DFT results

When Bi3ScSe6 (P21/m) is calculated with r²SCAN+rVV10, the energy of formation is -0.74 eV/atom.
When SrMg5Sn3 (Cmcm) is calculated with r2SCAN meta-GGA, the states at the Fermi level is 0.083 per eV per atom.
We ran r²SCAN+U on Bi-2223 (Sr2Ca2Bi2Cu3O10) and found that its mean Bader basin volume (Sr) is 16.1 Å³, its mean Bader basin volume (Ca) is 10.9 Å³, its mean Bader basin volume (Bi) is 23.3 Å³, its mean Bader basin volume (Cu) is 10.0 Å³ and its mean Bader basin volume (O) is 13.5 Å³.
We ran r2SCAN meta-GGA on Sc2Ir5InB2 (P4/mbm) and found that its quadrupole coupling size (In) is 140 MHz, its highest NQR line (In) is 23.4 MHz, its field gradient Vzz (B) is 0.43 ×10²¹ V/m², its field gradient's asymmetry (B) is 0.80, its quadrupole coupling size (B) is 0.423 MHz and its highest NQR line (B) is 0.233 MHz.
When Pd9Ag2Sb (P4/mmm) is calculated with r2SCAN meta-GGA, the theoretical band gap is 0.00 eV.
We ran r2SCAN meta-GGA on Pd2AuIn2 (Cmc21) and found that its colour CIELAB (L*) is 79, its colour CIELAB (a*) is 5, its colour CIELAB (b*) is 3 and its colour CIELAB (C*) is 6.
When Sc11Zn4In9 (Cmmm) is calculated with r2SCAN meta-GGA, the volume is 21.0 Å³/atom.
We ran r2SCAN meta-GGA on NdAgSn (P63mc) and found that its volume is 25.4 Å³/atom.
When Cs4SnBr6 (R-3c) is calculated with r²SCAN+rVV10, the mean Bader charge (Cs) is 0.84 e, the mean Bader charge (Sn) is 1.15 e and the mean Bader charge (Br) is -0.75 e.
When Y4ZrAl5 (P4/mmm) is calculated with r2SCAN meta-GGA, the interband ε2 (3 eV) is 16 and the interband ε2 (5 eV) is 4.4.
When NiZnGa (Pmmm) is calculated with r2SCAN meta-GGA, the permittivity at 633 nm (ε1) is -3.7 and the permittivity at 633 nm (ε2) is 9.0.
We ran r2SCAN meta-GGA on Nb3RuB7 (Cmcm) and found that its volume is 9.5 Å³/atom.